Computed values

## Y3CoC4 [C2/m, No. 12]
PBEsol results
average DOS within approximately ±0.2 eV of the Fermi level: 0.266 states/eV per atom
polycrystalline shear modulus in the Voigt-Reuss-Hill approximation: 34.88 GPa
E_VRH: 95.80 GPa
Voigt-Reuss-Hill Poisson ratio ν_VRH: 0.373
vL (polycrystal): 5.588 km/s
transverse sound velocity vt of the polycrystalline aggregate: 2.512 km/s

## Ti3MoN4 [R-3m, No. 166], (0001) in-plane biaxial strain of +3%
WC results
average DOS within approximately ±0.2 eV of the Fermi level: 0.510 states/eV per atom

## Sc6CN2 [C2/m]
PBEsol results
average DOS within approximately ±0.2 eV of the Fermi level: 0.654 states/eV per atom
polycrystalline shear modulus in the Voigt-Reuss-Hill approximation: 60.37 GPa
E_VRH: 150.8 GPa
Voigt-Reuss-Hill Poisson ratio ν_VRH: 0.249
vL (polycrystal): 7.117 km/s
transverse sound velocity vt of the polycrystalline aggregate: 4.115 km/s

## Ta2Re4W [C2/m]
optB86b-vdW results
average DOS within approximately ±0.2 eV of the Fermi level: 0.696 states/eV per atom

## La2Au4Zn2AlGa [C222], +1.8% shear strain between [100] and [010]
r2SCAN+SOC results
remark: doubtful: the k-mesh, or the interpolation on it, may be too coarse
average DOS within approximately ±0.2 eV of the Fermi level: 0.592 states/eV per atom

## RbNaRhF6 [P312, No. 149]
LDA results
average DOS within approximately ±0.2 eV of the Fermi level: 0.891 states/eV per atom
spin polarization around the Fermi energy: -96.88 %
max. atomic spin moment ms: 0.653 μB

## BaPd2Ga [R-3m, No. 166]
r2SCAN results
average DOS within approximately ±0.2 eV of the Fermi level: 0.457 states/eV per atom
Fermi-surface average of vF: 5.409 10⁵ m/s

## Ta4Mo [I4/m, No. 87]
v2-sregTM results
average DOS within approximately ±0.2 eV of the Fermi level: 1.028 states/eV per atom

## Ti2ZrCo3 [P4/mmm, No. 123]
LDA results
average DOS within approximately ±0.2 eV of the Fermi level: 0.832 states/eV per atom
polycrystalline shear modulus in the Voigt-Reuss-Hill approximation: 58.87 GPa
E_VRH: 160.6 GPa
C11: 270.3 GPa
C12: 182.9 GPa
C13: 134.1 GPa

## ZrGe [P63/mmc]
HSE06 results
average DOS within approximately ±0.2 eV of the Fermi level: 0.261 states/eV per atom
Fermi-surface average of vF: 6.064 10⁵ m/s

## ScTa3 [Fm-3m, No. 225]
sX-LDA results
average DOS within approximately ±0.2 eV of the Fermi level: 1.312 states/eV per atom
Fermi-surface average of vF: 4.709 10⁵ m/s

## Rb2CuPo2 [Ibam, No. 72]
optB88-vdW results
average DOS within approximately ±0.2 eV of the Fermi level: 0.908 states/eV per atom

## NbPtCo2 [Amm2, No. 38]
PBEsol results
average DOS within approximately ±0.2 eV of the Fermi level: 0.574 states/eV per atom
spin polarization around the Fermi energy: -37.44 %
max. atomic spin moment ms: 0.598 μB

## Ba2Cu2NiO2Se2 [I4/mmm, No. 139]
MS1 results
average DOS within approximately ±0.2 eV of the Fermi level: 0.295 states/eV per atom

## Cd4SnSTe4 [R-3m, No. 166]
HSE06 results
average DOS within approximately ±0.2 eV of the Fermi level: 0.117 states/eV per atom

## SbNiF6 [R-3, No. 148]
TM results
average DOS within approximately ±0.2 eV of the Fermi level: 0.273 states/eV per atom
spin polarization around the Fermi energy: -73.79 %
max. atomic spin moment ms: 1.600 μB